Calculated properties

When Ga4Ir2NiSr (R-3m, #166) is calculated with r²SCAN, the maximum ρλ over the transport axes is 48.2 ×10⁻¹⁶ Ω m².
We ran r²SCAN on Pd5RhSc2 (Pbam, #55) and found that its maximum ρλ over the transport axes is 15.3 ×10⁻¹⁶ Ω m².
When Ga4PdRh2Y (R-3m, #166) is calculated with r²SCAN, the maximum ρλ over the transport axes is 29.6 ×10⁻¹⁶ Ω m².
We ran r²SCAN on Ge2Rh3Y (P6/mmm, #191) and found that its maximum ρλ over the transport axes is 45.5 ×10⁻¹⁶ Ω m².
We ran r²SCAN on NiSn (P6_3/mmc, #194) and found that its maximum ρλ over the transport axes is 15.6 ×10⁻¹⁶ Ω m².
We ran r²SCAN on LiCa4Ag3 (Pmm2) and found that its maximum ρλ over the transport axes is 19.6 ×10⁻¹⁶ Ω m².
We ran r²SCAN on Ti6Al2N (I4/mmm) and found that its maximum ρλ over the transport axes is 27.5 ×10⁻¹⁶ Ω m² and its spin polarisation of the current is -41 %.
When Ag3GaZn12 (P4/mmm, #123) is calculated with r²SCAN, the maximum ρλ over the transport axes is 10.7 ×10⁻¹⁶ Ω m².
We ran r²SCAN on Ni4Sc11Zn9 (Cmmm, #65) and found that its maximum ρλ over the transport axes is 43.6 ×10⁻¹⁶ Ω m².
We ran r²SCAN on AgBaSr (I4mm, #107) and found that its maximum ρλ over the transport axes is 29.7 ×10⁻¹⁶ Ω m² and its spin polarisation of the current is -1 %.
We ran r²SCAN on BaGeIrMg2 (P4/mmm, #123) and found that its maximum ρλ over the transport axes is 35.4 ×10⁻¹⁶ Ω m² and its spin polarisation of the current is 16 %.
When Ba8In2Pd (C2/m, #12) is calculated with r²SCAN, the maximum ρλ over the transport axes is 412 ×10⁻¹⁶ Ω m².